[DFT (r2SCAN)] wurtzite AlN in P63mc, (0001) biaxial strain, ε = -1.5%: orientationally averaged effective hole mass (harmonic average) = 0.779 m₀
[GFN1-xTB (tight binding)] cubic BAs in F-43m, (001) biaxial strain, ε = +3%: orientationally averaged effective hole mass (harmonic average) = 0.191 m₀, E(ε) − E(0) = 22.18 meV per atom, mean in-plane stress σ_∥ (positive = tensile) = 8.630 GPa
[TASK] Ca2MgWO6 in Fm-3m (remark: doubtful): orientationally averaged effective hole mass (harmonic average) = 1.094 m₀
[DFT (LDA)] YInN2 in P-4m2: orientationally averaged effective hole mass (harmonic average) = 0.952 m₀
[WC] zinc blende CdTe, (001) biaxial strain, ε = +1.2%: orientationally averaged effective hole mass (harmonic average) = 0.123 m₀; vs experimental value: unstrained CdTe (zincblende, F-43m): hole mass = 0.66 m_e
[DFT-PBE] CaBr2 in Pnnm, with the lattice vectors of CaCl2: orientationally averaged effective hole mass (harmonic average) = 0.905 m₀
[optB88-vdW] fluorite-type SrCl2: orientationally averaged effective hole mass (harmonic average) = 1.054 m₀
[optB88-vdW] zinc blende BP, +1.12% shear, axes [110] and [001]: orientationally averaged effective hole mass (harmonic average) = 0.294 m₀, E(ε) − E(0) = 0.808 meV per atom, tangential stress = 1.972 GPa
[WC] GaAlP2 in P-4m2: orientationally averaged effective hole mass (harmonic average) = 0.276 m₀
[rSCAN] Na4H3Cl in Pm-3m: orientationally averaged effective hole mass (harmonic average) = 1.471 m₀
[GLLB-SC] cubic CdS in F-43m: orientationally averaged effective hole mass (harmonic average) = 0.380 m₀; vs experimental value: CdS (P63mc): hole mass = 0.8 m_e (300 K)
[DFT-PBEsol] MgHgS2 in P-4m2: orientationally averaged effective hole mass (harmonic average) = 0.336 m₀, VRH shear modulus G = 16.44 GPa, E_VRH = 45.08 GPa, elastic constant C11 = 89.48 GPa, elastic constant C12 = 38.75 GPa
[WC] BeZnS2 in P3m1, [0001] axis strained uniaxially by +1%: orientationally averaged effective hole mass (harmonic average) = 0.536 m₀, E(ε) − E(0) = 0.782 meV per atom, uniaxial stress σ (positive in tension) = 1.687 GPa
[DFT-PBE] AlSb in F-43m, +5.4% shear strain between [001] and [110]: orientationally averaged effective hole mass (harmonic average) = 0.166 m₀, E(ε) − E(0) = 10.02 meV per atom, tangential stress = 1.965 GPa; vs experimental value: unstrained AlSb (F-43m): hole mass = 0.4 m_e
[mBJ] wurtzite ZnSe, external pressure of 2 GPa: orientationally averaged effective hole mass (harmonic average) = 0.440 m₀; vs experimental value: ZnSe (zincblende, F-43m) at ambient pressure: hole mass = 0.6 m_e
[GFN1-xTB (tight binding)] w-BN in P63mc, -1.6% biaxial strain in the (11-20) plane: orientationally averaged effective hole mass (harmonic average) = 0.991 m₀, E(ε) − E(0) = 9.895 meV per atom, mean in-plane stress σ_∥ (positive = tensile) = -17.23 GPa